[r²SCAN] CdC7H2O6·3H2O [P1] (remark: signs depend on the cell's orientation): piezoelectric strain coefficient d21 = 2.5 pC/N, piezoelectric strain coefficient d22 = 4.3 pC/N, piezoelectric strain coefficient d23 = -5.0 pC/N, piezoelectric strain coefficient d24 = 6.2 pC/N, piezoelectric strain coefficient d25 = 1.1 pC/N, piezoelectric strain coefficient d26 = 3.0 pC/N
[r2SCAN+rVV10 and r2SCAN] orthorhombic SiNF [Pmn21] (remark: signs depend on the cell's orientation): piezoelectric strain coefficient d15 = 0.3 pC/N, piezoelectric strain coefficient d24 = 0.7 pC/N, piezoelectric strain coefficient d31 = 0.2 pC/N, piezoelectric strain coefficient d32 = -2.7 pC/N, piezoelectric strain coefficient d33 = 1.1 pC/N
[r2SCAN+U+rVV10 and HSE06] triclinic W2OF8 [P1] (remark: signs depend on the cell's orientation): piezoelectric strain coefficient d21 = 1.5 pC/N, piezoelectric strain coefficient d22 = -1.6 pC/N, piezoelectric strain coefficient d23 = 0.6 pC/N, piezoelectric strain coefficient d24 = -1.7 pC/N, piezoelectric strain coefficient d25 = -1.0 pC/N, piezoelectric strain coefficient d26 = -1.8 pC/N
[r2SCAN+rVV10 and r2SCAN] Ag3TaSe4 [P-43m] (remark: signs depend on the cell's orientation): piezoelectric strain coefficient d14 = -10.5 pC/N